- Li$_3$K$_4$As$_7$Te$_7$O$_{42}$ [P3]: a learned potential, Reuss's bound at 300 K, on a structure that the potential relaxed and DFT didn't MLIP-predicted bulk modulus (Reuss average) at 300 K 26.7 GPa
- MoNiLi$_2$O$_4$ [P2/c]: r2SCAN+U net spin moment 0.00 μB/atom
- Cu2BeSiS4 [I-4]: r2SCAN formation energy per atom -0.74 eV/atom
- Mo$_3$VTi$_3$ [Pmm2], non-spin-polarized: r2SCAN+rVV10 mass density 7.35 g/cc, cohesive energy (E$_{coh}$) 5.38 eV/atom, N(E$_F$) 1.126 per eV per atom
- BaCuScSe3 [P21/m]: HSEsol calculated E$_g$^dir 1.18 eV, mass density 5.50 g/cc, energy above the lowest-energy combination of other phases 19 meV per atom
- Lu$_2$Po$_3$ [R$\bar{3}$m]: HSE06+D3 average volume per atom 33.2 Å3/atom
- ordered Mg$_{0.5}$Zn$_{0.5}$F$_2$ [I4$_1$/a]: r2SCAN+rVV10 calculated electronic band gap 5.65 eV
- GaNb$_2$Ti [P4$_2$/mmc]: PBE formation energy per atom -0.23 eV/atom
- BaPd2P2 [P4/mmm]: r2SCAN+rVV10 mass density 6.66 g/cc, energy above the lowest-energy combination of other phases -16 meV per atom, cohesive energy (E$_{coh}$) 4.55 eV/atom, N(E$_F$) 0.20 per eV per atom
- Li$_4$Ge [I4/m]: r2SCAN mass density 2.13 g/cc, energy above the lowest-energy combination of other phases 13 meV per atom, cohesive energy (E$_{coh}$) 2.36 eV/atom, N(E$_F$) 0.12 per eV per atom
- NiCuRbF$_6$ [Imma]: r2SCAN formation energy per atom -2.26 eV/atom
- K2CaHfTe4 [P2/m]: PBE mass density 4.79 g/cc, energy above the lowest-energy combination of other phases 17 meV per atom, cohesive energy (E$_{coh}$) 3.61 eV/atom
- SbTeI (antimony telluroiodide) [P$\bar{4}$m2]: r2SCAN+D4 net spin moment 0.00 μB/atom
- Pt$_8$Gd [I4/mmm]: PBE bulk elastic modulus 204 GPa
- In$_3$AuSr [I4mm]: r2SCAN average volume per atom 26.4 Å3/atom
- As2FeV [Pmc2_1]: r2SCAN formation energy per atom -0.34 eV/atom